Calculations on As1 C2 S1 Ti4 in P-6m2 with r²SCAN yield a volume-normalized absorption cross section of a small nanosphere in water (400–700 nm) of 15 μm²/μm³ and a volume-normalized absorption cross section of a small nanosphere in water (700–1350 nm) of 5.9 μm²/μm³.

With r²SCAN, we obtain for Sr3Ga2Ge2 in Immm an interband contribution to ε_2 at 3 eV of 12 and an interband contribution to ε_2 at 5 eV of 6.9.